{"formula": "Ga solute at the (10-12)[1-210] symmetrical tilt grain boundary in hcp Ru", "case": "solute on the Ru site 1.3 Å away from the interface plane, boundary area of 0.69 nm² per solute atom", "xc": "r²SCAN", "remark": "this method missed its lab check", "segregation energy relative to a substitutional site in bulk Ru (negative = favorable segregation) [eV]": -0.26}
{"formula": "Sn at the coincidence interface of Ru(0001) with N-terminated WC-type TaN(0001)", "case": "one solute atom per 1.01 nm², matched at 16:13 surface cells, rotated by 13.9°, TaN strained by 2.2% and 2.2%", "xc": "r²SCAN", "remark": "not checked against measurements; an idealized interface, with no sites tried inside the TaN", "segregation energy at the most stable site, relative to a substitutional site in bulk Ru (negative = favorable segregation) [eV]": -0.42}
{"formula": "Ge segregated to the coincidence interface between Ru(0001) and O-terminated alpha-quartz SiO2(0001)", "case": "on the most strongly compressed Ru site, 0.82 nm²/solute, 13:4 matched surface cells, rotated 13.9°, SiO2 strained by -0.9%/-0.9%", "xc": "r²SCAN", "remark": "not checked against measurements; an idealized interface, with no sites tried inside the SiO2", "segregation energy relative to a substitutional site in bulk Ru (negative = favorable segregation) [eV]": -0.92}
{"formula": "aluminum at the coincidence interface joining Ru(0001) to a graphene bilayer", "case": "substituting for Ru 1.2 Å from the interface plane, one solute atom per 0.82 nm², matched at 13:16 surface cells, rotated by 13.9°, graphene strained by -1% and -1%", "xc": "r2SCAN+rVV10", "remark": "not checked against measurements; an idealized interface, with no sites tried inside the graphene", "segregation energy relative to a substitutional site in bulk Ru (negative = favorable segregation) [eV]": -0.78}
{"formula": "manganese at the coincidence-lattice interface between the (0001) face of Ru and the (001) face of TiN", "case": "on the most strongly compressed Ru site, 1.01 nm²/solute, 16:11 matched surface cells, rotated 4.3°, TiN strained by 3.1%/-0.2%", "xc": "r²SCAN", "remark": "not checked against measurements; an idealized interface, with no sites tried inside the TiN", "segregation energy relative to a substitutional site in bulk Ru (negative = favorable segregation) [eV]": -0.26}